Simulation summary

When interstitial Cr in α-Al2O3 [R-3c] is calculated with r2SCAN (remark: a lower state may be missing), the unpaired-spin count for q = +2 is 2, the unpaired-spin count for q = +1 is 1, the unpaired-spin count for q = 0 is 0.0, the μ_Cr in the PAW sphere at defect charge state q = +2 is 1.72 μB and the μ_Cr in the PAW sphere at defect charge state q = +1 is 0.83 μB.
We ran r2SCAN on an O atom (bonded to 2 Ga and 1 Zn; 2.85 Å from the defect) at an O vacancy holding one H (charge -1; as H on metal; the missing O was bonded to 3 Ga; nearest metals Ga at 1.6 Å, Ga at 1.8 Å, Ga at 2.1 Å, Ga at 3.4 Å and Ga at 3.6 Å) in amorphous In-Ga-Zn oxide (In:Ga:Zn = 1:3:2) (remark: not checked against measurements; a learned potential made the glass; metals trap two of the electrons, and in HSE06 such forms are almost never as stable as charge +1; without the cell's charged background, about 0.2 eV higher per unit of positive charge; with the core hole its sign may differ) and found that its O 1s binding energy shift in the initial-state approximation, relative to the O mean in the pristine film is -0.48 eV and its O 1s binding energy shift in the initial-state approximation, relative to the same atom without the defect is -0.27 eV.
When an α-In2Se3-type monolayer of In2Se3 in its polar form (the polar form is taken with its fourfold metal below and sixfold above, in an applied vertical field D/ε0, positive upward, atoms held fixed, steps are vacuum above minus below, without the applied field's own drop) is calculated with PBEsol (remark: not checked against measurements), the electrostatic potential difference at -2 V/nm (above minus below, excluding the applied field's own drop) is -2929.7 mV, the electrostatic potential difference at -1 V/nm (above minus below, excluding the applied field's own drop) is -2081.0 mV, the electrostatic potential difference at -0.4 V/nm (above minus below, excluding the applied field's own drop) is -1571.5 mV, the electrostatic potential difference at 0 V/nm (above minus below, excluding the applied field's own drop) is -1231.8 mV, the electrostatic potential difference at 0.4 V/nm (above minus below, excluding the applied field's own drop) is -892.1 mV and the electrostatic potential difference at 1 V/nm (above minus below, excluding the applied field's own drop) is -382.3 mV.
We ran transition-state theory on rev-vdW-DF2//r2SCAN+rVV10 on the reaction O-SiMe2(NMe2)* + H → O-SiMe(NMe2)(CH2)* + H2 (hydrogen abstraction by a radical; following O-H* + SiMe2(NMe2)2 → O-SiMe2(NMe2)* + HNMe2; the grafted Si is bonded to one O of the surface) on α-cristobalite SiO2(101) with 4.9 single silanols per nm² (1.63 nm² cell) (remark: not checked against measurements) and found that its log10 of the reaction rate per free site in s⁻¹ from the gas at 1 Torr and 100 °C is 4.6, its log10 of the reaction rate per free site in s⁻¹ from the gas at 1 Torr and 200 °C is 4.8, its log10 of the reaction rate per free site in s⁻¹ from the gas at 1 Torr and 300 °C is 4.9 and its log10 of the reaction rate per free site in s⁻¹ from the gas at 1 Torr and 400 °C is 5.0.